TiN (100), bare, reaction [C4H9S]* + MoOF4 → F* + [C4H9S]MoOF3* at a full inhibitor layer of butanethiol (bound by BuSH → C4H9S* + ½ H2; 5.6 per nm²), slab cell with a surface area of 1.78 nm² by optB88-vdW//r2SCAN+rVV10 (remark: not checked against measurements; other bonds change too; the reference layer relaxed to a lower form) → ΔE, separated reactants → separated products 0.84 eV
rock-salt-structured MgO with Mg-site Be substitution (1 in 16 f.u.), (001) film at -1% biaxial strain, space group Cm, pseudocubic axes a ≤ b, single domain at 0 K and fixed strain by PBEsol (remark: the same calculation in r2SCAN+rVV10 missed its lab check; r2SCAN+rVV10 misses the rise in permittivity seen in real (Be,Mg)O films) → static relative permittivity ε_r (lowest principal value) 9.56, intermediate principal static dielectric constant 10.1, static dielectric constant κ along the highest-permittivity principal axis 11.6
second transition state in the aqueous cleavage of the Si-O bond of Si(OH)3-OAs(OH)2 (a cluster model of arsenic-doped oxide) by acid hydrolysis with H3O⁺, 3 further explicit waters, etchant at 1 mol/L, associative path; at this point: Si-O breaks and H transfer by B3LYP-D4/C-PCM → Si–O(leaving group) distance 1.994 Å, imaginary frequency (absolute value) 401 cm^-1
dissociative ionization of gas-phase TeCl₄ by electron impact to give TeCl₃⁺ + Cl + 2e⁻ by B2GP-PLYP-D3(BJ)//ωB97X-D3(BJ) (remark: not checked against measurements) → 0 K thermochemical limit for the reaction 10.22 eV
surface reaction SiN(CH₃)₂* + H* → HN(CH₃)₂* + Si* on the Si-terminated NiSi₂(111) surface by rev-vdW-DF2 (remark: not checked against measurements) → reaction energy with each species adsorbed separately 0.03 eV
OH-terminated 4H-SiC(0001) (one OH per surface Si atom), surface O atom (bonded to Si, and to Hf of the adsorbate; level with the adsorbate-free surface's top heavy atom) beside the adsorbed product of the step O-H* + Hf(NMe2)4 → O-Hf(NMe2)3* + HNMe2, adsorbate coverage of 1.02 per nm² by r2SCAN on r2SCAN+rVV10 geometries (remark: an idealized termination; the product may have lower forms) → ground-state Bader charge of O -1.49 e, Q_Bader of O (final state, incl. core-hole charge) -0.87 e
HF + Si(OH)₂(NHSiH₃)(CH₂SiH₃) → SiH₃(NH₂) + SiF(OH)₂(CH₂SiH₃) (in water), 1 molar in pure water, molecules treated as undissociated, explicit solvent omitted by DLPNO-CCSD(T)/CBS//B3LYP-D4 plus ωB97M-V/SMD solvation (remark: checked against only a few measurements; the continuum hydrates HF too weakly) → ΔG_rxn at 25 °C -75.4 kJ/mol
gas-phase ion-pair formation e⁻ + AlH(OEt) → AlH⁻ + OEt⁺ (rearranged) + e⁻ by r2SCAN-D4//ωB97X-D3(BJ) (remark: not checked against measurements) → 0 K thermochemical limit for the reaction 9.56 eV
Si, (Va_Si–Se_Si) defect complex, charge 0, spin 1, about C3v symmetry, nucleus: Si with 4 Si at 2.36 to 2.37 Å, 3.99 Å from the atom with the most spin, mean of 6 alike by HSE06 (remark: the ground state is unsure) → Voronoi spin population of the atom 0.032 electrons, integrated s spin density inside the atomic PAW sphere 0.003 electrons, integrated p spin density inside the atomic PAW sphere 0.012 electrons, d-orbital spin population in the atom's PAW sphere 0.001 electrons
a-InGaZnO₄ at a low density of 5.24 g/cm³, Zn atom (bonded to 3 O; 2.89 Å from the defect) at interstitial H (charge +1; as a hydroxyl; nearest metals Zn at 2.6 Å, In at 2.6 Å, In at 2.7 Å, Zn at 2.9 Å and Zn at 3.1 Å) by r2SCAN (remark: not checked against measurements; a learned potential made the glass; without the cell's charged background, about 0.2 eV higher per unit of positive charge; with the core hole its sign may differ) → Zn 1s binding energy shift in the initial-state approximation, relative to the Zn mean in the pristine film 0.85 eV, defect-induced initial-state shift in the Zn 1s binding energy of the same atom 0.19 eV
an isolated pair of neutral Co and Tc atoms, lowest electronic state found, classical scattering by the repulsive part of the potential, by centre-of-mass energy by scalar-relativistic PBE0 (remark: not checked against measurements) → momentum transfer cross-section σ_mt at a collision energy of 100 eV 3.61 Å², momentum transfer cross-section σ_mt at a collision energy of 300 eV 2.35 Å², momentum transfer cross-section σ_mt at a collision energy of 1000 eV 1.36 Å², momentum transfer cross-section σ_mt at a collision energy of 3000 eV 0.733 Å²
zinc-blende SZn, N_S, global-minimum configuration found for each charge state by HSE06 (remark: not checked against measurements) → isotropic elastic dipole in charge state -1 with the Fermi level at the VBM (positive for lattice expansion) -9.3 eV